With r2SCAN, we obtain for the B-Li pair (B_Ga–Li_Ga) in GaN (charge -2, C1 symmetry, local vibrational mode: the 4th highest of 8 found about its light atoms, mostly of atoms other than the defect's B, in a phonon gap) (remark: further local modes may be missing) a mode kinetic energy fraction on N at 1.72 Å from the defect's B of 0.04.

With r2SCAN, we obtain for a S-on-Si substitution (S_Si) in 4H-SiC (4H polytype, charge 0, Cs symmetry, local vibrational mode: the 4th highest of 4 found about its light atoms, mostly of atoms other than the defect's S, in a phonon gap) a largest single-atom fractional contribution to the mode kinetic energy among the 3 C neighbors 1.81 Å away from the S of the defect of 0.27, a mode KE fraction on one C at 1.81 Å from defect S (2nd highest of 3 values) of 0.19, a kinetic energy distribution (KED) fraction for one carbon atom in the vicinity of the defect of 0.16 and a 3rd largest fractional contribution to the mode kinetic energy among the 3 C neighbors 1.81 Å away from the S of the defect of 0.10.